Simulation summary

Within r²SCAN+rVV10, 2D SnSe (monolayer, SnS prototype) (at -2% strain along the armchair axis with the other axis held, uniform polarization reversal at fixed lattice, s is the path length over all atoms) (remark: not checked against measurements) is found to have a relative energy at path length s = 0.08 Å (initial state taken as zero) of 3.9 meV per 4-atom cell, a relative energy at path length s = 0.17 Å (initial state taken as zero) of 17.4 meV per 4-atom cell, a relative energy at path length s = 0.24 Å (initial state taken as zero) of 27.5 meV per 4-atom cell, a relative energy at path length s = 0.36 Å (initial state taken as zero) of 37.1 meV per 4-atom cell and a relative energy at path length s = 0.42 Å (initial state taken as zero) of 37.3 meV per 4-atom cell.